Compound, Symmetry, Functional, Remark, b [Å], Mean distance to the closest neighbouring atom [Å], d_min(Au–first shell) [Å], Largest Au–ligand distance in the first coordination shell [Å]
AuCuO4, "Amm2, no. 38", PBE+D3(BJ), doubtful, 2.991, 1.975, 2.027, 2.030